{"compound": "silicon dioxide", "system": "film, in (0001) orientation,, thickness ≈ 9 Å, Se substituted for the outermost O", "method": "DFT (PBE)", "CBM depth below vacuum [eV]": 4.03}
{"compound": "zinc-blende aluminium phosphide", "space_group": "F-43m", "system": "(110) face, film 7.7 angstroms in thickness", "method": "r2SCAN0", "CBM depth below vacuum [eV]": 3.87}
{"compound": "rhombohedral BeGeAs2", "space_group": "R3m", "system": "(11-20) face, film 5.7 angstroms in thickness", "method": "r2SCAN meta-GGA", "density of electronic states g(E) within roughly 0.2 eV on either side of the Fermi level [states/eV per atom]": 0.247}
{"compound": "MgCdSe2", "space_group": "P3m1", "method": "PET-OMat-S+D3(BJ) (machine-learned potential)", "volume per atom [Å³ per atom]": 27.3}
{"compound": "cubic platinum", "space_group": "Fm-3m", "system": "neutral lattice vacancy, calculated in a cell of 27 atoms", "method": "DFT (PBEsol)", "density of electronic states g(E) within roughly 0.4 eV on either side of the Fermi level [states/eV per atom]": 1.436}
{"compound": "α-Bi2SeO5", "space_group": "Aem2", "system": "neutral O vacancy (site 4 of 6), 32-atom cell, from the pure elements", "method": "PBE+D3(BJ)", "formation enthalpy [eV]": 2.56}
{"compound": "cubic ordered AlAs0.25P0.75", "space_group": "P-43m", "method": "DFT (PBEsol)", "formation energy [eV/atom]": -0.54}
{"compound": "monoclinic copper diphosphide", "space_group": "P21/c", "system": "neutral P vacancy (5-fold site), 24-atom supercell, P-rich conditions", "method": "PET-OMat-S+D3(BJ) (machine-learned potential)", "formation enthalpy [eV]": 2.32}
{"compound": "rock-salt SnSe", "space_group": "Fm-3m", "system": "(110) surface, 6.3 Å film", "method": "WC", "work function φ [eV]": 4.12, "experiment": "SnSe (Pnma): work function = 3.9 eV"}
{"compound": "beta-lanthanum", "system": "(001) face, film 10.3 angstroms in thickness", "method": "SevenNet-0 (machine-learned potential)", "surface formation energy [J/m2]": 0.42}
{"compound": "SrAl4", "space_group": "I4/mmm", "method": "LAK", "density of electronic states g(E) within roughly 0.4 eV on either side of the Fermi level [states/eV per atom]": 0.237}
{"compound": "cubic tin(II) telluride", "system": "(001) face, film 9.4 angstroms in thickness", "method": "rSCAN", "remark": "doubtful: it includes the strain energy of another functional's geometry", "surface formation energy [J/m2]": 0.23}